DFT results

compound & space group & theory & remark & result \\
\hline
monoclinic Li2 Pb1 Se4 Th1 & P2/m, No. 10 & PET-MAD-S 1.6 (machine-learned potential) & - & average volume per atom 25.2 Å³/atom \\
Lu2AgSn & Fm-3m & r2SCAN-L & - & DOS within ~0.2 eV of E$_F$ 0.921 states/eV per atom; avg. Fermi velocity v$_F$ 3.301 10⁵ m/s \\
Ir2RhPt & Pmm2 & PBEsol & - & ρ(300 K) 7.0 μΩ·cm \\
CdZnSSe & P3m1 & PBEsol & doubtful & ε$_∞$ (isotropic average) 6.800; polarization-averaged long-wavelength refractive index 2.608 \\